[SOGGA] In2AlAs3 (C2), (100) face, 12.6 Å thick film: calculated lowest direct band-gap energy E_dir = 0.901 eV
[HISS+SOC] ZnGa4As4S (R3m): calculated lowest direct band-gap energy E_dir = 1.626 eV, reciprocal of the direction-averaged inverse hole effective mass = 0.191 m_e